First-principles data

rev-vdW-DF2 run on SnScSbTe4 [R3m], 2D slab, 1 layer finished: theoretical band gap = 0.62 eV
HSE06@PBE run on α-quartz beryllium fluoride [P3_121], (0001) slab, 5.2 Å film finished: theoretical band gap = 9.54 eV